crystal	symmetry	system	method	spin density integrated over the atom's Voronoi cell [electrons]	PAW-sphere s spin population of the atom [electrons]	local p-channel spin population (PAW-sphere projection) [electrons]
diamond cubic Si	Fd-3m	Au-H pair (Au_Si–H_i), charge +1, spin 1/2, about C1 symmetry, nucleus: Si with 3 Si at 2.33 to 2.36 Å and 1 Au at 2.49 Å, with the most spin	HSE06 hybrid DFT	0.258	0.013	0.104